{"compound": "restructured form of amorphous SiO2 with F", "system": "one impact of a neutral 50 eV Ar atom, incident along the surface normal, impact point 0.1 Å from the centre of the widest gap among the topmost atoms, path 1.84 Å from F at 0.5 Å below the top and 1.56 Å from O at 1.2 Å below the top, substrate at 0 K, snapshot at maximum force on the projectile", "method": "r²SCAN molecular dynamics", "remark": "the total energy wasn't well conserved; one trajectory, not a mean; a learned potential made the glass", "kinetic energy (KE) of the impinging particle [eV]": 17.63}
{"compound": "a free-standing (0001) film of 7 cation layers cut from α (corundum, R-3c) Al2O3", "system": "indexed on a 4.8 × 4.8 × 13.0 Å cell, 2×2 cell, bare, doped with 1 La for Al per 78 Å² cell, dopants in the middle layers", "method": "one-shot HSE06 on r²SCAN+rVV10 orbitals and geometries", "remark": "not checked against measurements", "solution energy (taking up hexagonal La2O3 and giving off corundum) [eV per La]": 4.519}
{"compound": "alpha-aluminium oxide", "system": "F interstitial, defect charge of +1", "method": "HSE06 (partly with r²SCAN force constants) + T-matrix", "remark": "not checked against measurements; the defect's scattering is probably a little low; a charged defect's resonance can depend on the cell's size", "ν_res, lowest resonant scattering frequency of phonons, sharp or broad, from phase shifts [THz]": 4.1}
{"compound": "amorphous 3:1:1 indium-gallium-zinc oxide", "system": "Zn atom (neighbours O at 1.92, 1.98 and 1.99 Å; H at 1.63 Å; nearest metal In at 3.15 Å; 1.63 Å from the defect) at interstitial H (charge -1; as H on metal; nearest metals Zn at 1.6 Å, In at 1.9 Å, In at 2.3 Å, Zn at 3.0 Å and Zn at 3.5 Å)", "method": "DFT-r2SCAN", "remark": "such values missed their lab check; a learned potential made the glass; usually not the lowest form at this charge", "⁶⁷Zn C_Q [MHz]": 17.2, "η (EFG)": 0.51}
{"compound": "substitutional Ta on the Nb site in amorphous NbN", "system": "averaged over sites", "method": "DFT-r2SCAN", "remark": "not checked against measurements; a learned potential made the glass", "substitutional formation energy referenced to bulk Ta and bulk Nb [eV]": 0.11}
{"compound": "Ga3AlP4", "space_group": "P-43m, #215", "system": "Ge replacing P, chemically ordered alloy, elemental reservoirs (Δμi = 0 for all species)", "method": "r²SCAN with HSE06 band edges", "remark": "not checked against measurements", "defect formation energy at mid-gap [eV]": 1.62, "most stable charge state with the Fermi level at midgap [e]": -1}
{"compound": "the aqueous conversion of [WO2(C7H4O3)(OH)(H2O)]⁻ (distorted octahedral, singlet, ligand bound by 1 carboxyl O and 1 phenolic O) to [WO2(C7H5O3)(OH)2]⁻ (trigonal bipyramidal, singlet, ligand bound by 1 carboxyl O, protonated at phenolic O)", "system": "balanced by liquid water; ligand, in any protonation state: salicylate", "method": "LC-ωPBE-D3(BJ)/SMD//B3LYP-D4 with no outer waters", "remark": "not checked against measurements", "change in standard Gibbs free energy at 25 °C [kJ mol⁻¹]": 8.6}
{"compound": "Si dangling bond (backed by two Si and one O) with added O near the interface of Al2O3 on Si(001)", "system": "0.6 Å into the silicon from its lower (001) interface with Al2O3 (interface 2)", "method": "DFT-r2SCAN", "remark": "one site in one model; the site was built around H, so may be tight; a lower structure may be missing; the passivant also bonds to other atoms; not checked against measurements", "oxygen binding energy (positive when bound, relative to the free atom) for a charge-conserving reaction at q = -1 [eV]": 7.76, "binding energy relative to an isolated O atom with the Fermi level at the Si valence band maximum (positive = bound) [eV]": 7.47, "binding energy relative to an isolated O atom with the Fermi level at Si midgap (positive = bound) [eV]": 7.76, "E_bind (isolated O atom reference, EF = E_CBM(Si), > 0 if bound) [eV]": 7.76}
{"compound": "hydroxylated monoclinic ZrO2(001), with 7.5 bridging OH per nm²", "system": "N atom (in C8H26HfN4; bonded to H, 2 C and Hf; donating an H bond to O) of reacted Hf(NMe2)4 (turned into C8H26HfN4 (with H2 from the slab, on O)), coverage 0.93 per nm²", "method": "r²SCAN+rVV10", "remark": "other products may be lower", "r(N-H) [Å]": 1.03, "shortest N–C bond length [Å]": 1.47, "largest bond length d(N–C) [Å]": 1.48, "r(N-Hf) [Å]": 2.40, "H-to-acceptor separation in the H bond donated to oxygen [Å]": 1.77, "height along the surface normal, measured from the adsorbate-free slab's topmost heavy atom [Å]": 1.9}
{"compound": "amorphous In-Ga mixed oxide with a molar In-to-Ga ratio of 1:5", "system": "In atom (bonded to 6 O; to 5 O without the defect; 3.96 Å from the defect) at interstitial H (charge +1; as a hydroxyl; nearest metals Ga at 2.5 Å, In at 2.6 Å, Ga at 2.6 Å, Ga at 2.7 Å and In at 2.8 Å)", "method": "DFT-r2SCAN", "remark": "not checked against measurements; a learned potential made the glass; without the cell's charged background, about 0.2 eV higher per unit of positive charge; with the core hole its sign may differ", "initial-state In 1s core-level binding energy shift relative to the In average in the defect-free film [eV]": -0.23, "change in the atom's initial-state In 1s binding energy on introducing the defect [eV]": 0.05}
{"compound": "near-interfacial F_i defect in an a-Al2O3/a-InGaZn4O7 stack", "system": "at a depth of 0.1 Å in amorphous Al2O3 from interface 1, bonded to 1 Al + 1 Zn for q = +1 and to 2 Al for q = -1", "method": "HISS", "remark": "one site in one model; a metastable level in HSE06; includes a wider rearrangement of the stack; involves a charge at which the stack's own anions bond to each other; the defect moves or rebonds away from this site; not converged with the cell's size; the same calculation in HSE06 missed its lab check", "thermodynamic transition level ε(+1/0) relative to the valence band maximum of amorphous InGaZn4O7 [eV]": 1.46}
{"compound": "IrCl(CO)3(ads) → IrCl(CO)2(ads) + CO(ads) on Si-covered Ir(111), initial Si coverage 7.8 atoms nm⁻²", "system": "1.03 nm² surface supercell", "method": "rev-vdW-DF2", "remark": "this method missed its lab check on clean surfaces' barriers; a bond is so stretched that an adsorbate may be little more than its pieces; it may split as it lands; the barrier may be far too high, as the path may not begin at the reactant's lowest pose; only an estimate, as no saddle converged", "intrinsic activation energy of the surface step, from the adsorbed reactant [eV]": 0.63}